{"compound": "BaCeO3", "space_group": "Imma", "method": "r2SCAN meta-GGA", "remark": "without LO-TO splitting", "highest phonon wavenumber at q = 0 (without LO–TO splitting) [cm-1]": 677}
{"compound": "AlB2-type CrB2", "space_group": "P6/mmm", "method": "r2SCAN meta-GGA", "remark": "without LO-TO splitting", "highest phonon wavenumber at q = 0 (without LO–TO splitting) [cm-1]": 921}
{"compound": "LiSrN", "space_group": "P42/mmc", "method": "r2SCAN meta-GGA", "remark": "without LO-TO splitting", "highest phonon wavenumber at q = 0 (without LO–TO splitting) [cm-1]": 609}
{"compound": "AgB4O6F", "space_group": "C2", "method": "r2SCAN meta-GGA", "remark": "without LO-TO splitting", "highest phonon wavenumber at q = 0 (without LO–TO splitting) [cm-1]": 1479}
{"compound": "Pb2SmAl3O8", "space_group": "Pn-3m", "method": "r2SCAN meta-GGA", "remark": "without LO-TO splitting", "highest phonon wavenumber at q = 0 (without LO–TO splitting) [cm-1]": 985}
{"compound": "MnP-type RhSb", "method": "r2SCAN meta-GGA", "remark": "without LO-TO splitting", "highest phonon wavenumber at q = 0 (without LO–TO splitting) [cm-1]": 216}
{"compound": "MgO2", "space_group": "Pa-3", "method": "r2SCAN meta-GGA", "remark": "without LO-TO splitting", "highest phonon wavenumber at q = 0 (without LO–TO splitting) [cm-1]": 909}
{"compound": "AgPdInF6", "space_group": "P42nm", "method": "r2SCAN meta-GGA", "remark": "has imaginary modes; without LO-TO splitting", "highest phonon wavenumber at q = 0 (without LO–TO splitting) [cm-1]": 511}
{"compound": "ordered Ba0.25Sr0.75F2", "space_group": "Pm-3m", "method": "r2SCAN meta-GGA", "remark": "without LO-TO splitting", "highest phonon wavenumber at q = 0 (without LO–TO splitting) [cm-1]": 357}
{"compound": "Ba7Ti2Nb4O21", "space_group": "R-3m", "method": "r2SCAN meta-GGA", "remark": "without LO-TO splitting", "highest phonon wavenumber at q = 0 (without LO–TO splitting) [cm-1]": 852}
{"compound": "Cs2PtSb2", "space_group": "Cmcm", "method": "r2SCAN+rVV10", "remark": "without LO-TO splitting", "highest phonon wavenumber at q = 0 (without LO–TO splitting) [cm-1]": 214}
{"compound": "Rb4Cd3Cl10", "space_group": "I4/mmm", "method": "r2SCAN+rVV10", "remark": "has imaginary modes; without LO-TO splitting", "highest phonon wavenumber at q = 0 (without LO–TO splitting) [cm-1]": 269}
{"compound": "PrRu2P2", "space_group": "I4/mmm", "method": "r2SCAN meta-GGA", "remark": "without LO-TO splitting", "highest phonon wavenumber at q = 0 (without LO–TO splitting) [cm-1]": 392}
{"compound": "TlSb4F13", "space_group": "I-4", "method": "r2SCAN meta-GGA", "remark": "without LO-TO splitting", "highest phonon wavenumber at q = 0 (without LO–TO splitting) [cm-1]": 577}
{"compound": "Ag3SbSe2S2", "space_group": "C2", "method": "r2SCAN+rVV10", "remark": "without LO-TO splitting", "highest phonon wavenumber at q = 0 (without LO–TO splitting) [cm-1]": 339}
{"compound": "La2AuAs2O", "space_group": "C2/m", "method": "r2SCAN meta-GGA", "remark": "has imaginary modes; without LO-TO splitting", "highest phonon wavenumber at q = 0 (without LO–TO splitting) [cm-1]": 343}